the reaction CH2CHC* → CHCHC* + H* on Mo(321) by harmonic transition-state theory on optB88-vdW//rev-vdW-DF2 (remark: the same calculation in rev-vdW-DF2 missed its lab check on barriers) → log10 of the forward rate constant in s⁻¹ (200 °C) 7.8, log10 of the forward rate constant in s⁻¹ (300 °C) 8.8, log10 of the forward rate constant in s⁻¹ (400 °C) 9.4, log10 of the backward rate constant in s⁻¹ (300 °C, per site at unit coverages) 4.1